DFT results

MgMnCr5Te8 [C2/m, monoclinic] was studied in r2SCAN meta-GGA, where its net spin moment equals 1.53 μB/atom.
Within r2SCAN+U+rVV10, TiO(SO4) [P4/n] is found to have a net spin moment of 0.00 μB/atom.
Ca2Fe2O5 [Cmc2_1, orthorhombic] was studied in r2SCAN+U, where its net spin moment equals 0.00 μB/atom.
GeAs [R-3, rhombohedral] was studied in r2SCAN meta-GGA, where its net spin moment equals 0.00 μB/atom.
Within r2SCAN meta-GGA, CsBaCaH3S [I4mm, tetragonal] is found to have a net spin moment of 0.00 μB/atom.
Within r2SCAN meta-GGA, Ba2ScTeO6 [Fm-3m, cubic] (remark: the magnetic order is undecided) is found to have a net spin moment of 0.00 μB/atom.
Na2PdPtCuAg [P-1, triclinic] was studied in DFT (PBEsol), where its net spin moment equals 0.00 μB/atom.
Within r2SCAN meta-GGA, MgNi2As2 [I4/mmm, tetragonal] is found to have a net spin moment of 0.00 μB/atom.
Within r2SCAN+rVV10, ordered Ba0.25Sr0.75O2 [Cmmm, orthorhombic] is found to have a net spin moment of 0.00 μB/atom.
Nb7Pd4Pt12Au4 [C2/m, monoclinic] was studied in r2SCAN meta-GGA, where its net spin moment equals 0.00 μB/atom.
Fe7Co11 [Cmmm, orthorhombic] was studied in r2SCAN meta-GGA, where its net spin moment equals 2.26 μB/atom.
Within r2SCAN meta-GGA, Mg2Pt2Ru3IrO16 [Imm2, orthorhombic] is found to have a net spin moment of 0.00 μB/atom.